crystal & system & method & remark & thermochemical threshold energy at 0 K [eV] \\
\hline
dissociative electron capture by BBr$_2$(SH) in the gas phase giving BBr$_2$ + SH⁻ & - & B2GP-PLYP-D3(BJ)//ωB97X-D3(BJ) & not checked against measurements & 2.22 \\
the gas-phase dissociative electron attachment e⁻ + NbO2 → NbO + O⁻ & - & PBE0-D3(BJ)//ωB97X-D3(BJ) & not checked against measurements & 4.90 \\
the gas-phase dissociative ionization e⁻ + RuHCl3 → RuCl3⁺ + H + 2 e⁻ & - & PBE0-D3(BJ)//ωB97X-D3(BJ) & not checked against measurements; a ground state's spin is unsure & 11.70 \\
gas-phase dissociative ionization e⁻ + Mo(NtBu)Me → Mo(NtBu)⁺ + CH3 + 2 e⁻ & - & PBE0-D3(BJ)//ωB97X-D3(BJ) & not checked against measurements & 8.75 \\
electron-impact ion-pair formation from gas-phase FeH(CO)$_2$ producing FeH(CO)⁻ and CO⁺ & - & ωB97M-V//ωB97X-D3(BJ) & not checked against measurements; unsure, as CCSD(T) disagrees; a ground state's spin is unsure; spin-contaminated & 14.03 \\
the gas-phase dissociative ionization e⁻ + SiH2(NHMe2) → SiH2⁺ + HNMe2 + 2 e⁻ & - & B2GP-PLYP-D3(BJ)//ωB97X-D3(BJ) & not checked against measurements & 10.32 \\
dissociative electron capture by ZrCl(NH$_2$)$_3$ in the gas phase giving ZrCl(NH$_2$)$_2$ + NH$_2$⁻ & - & PBE0-D3(BJ)//ωB97X-D3(BJ) & not checked against measurements & 3.59 \\
gas-phase dissociative ionization e⁻ + Sn(OH)(dmamp) → Sn(dmamp) + OH⁺ + 2 e⁻ & dmamp: 1-dimethylamino-2-methyl-2-propoxo & r2SCAN-D4//ωB97X-D3(BJ) & not checked against measurements & 17.09 \\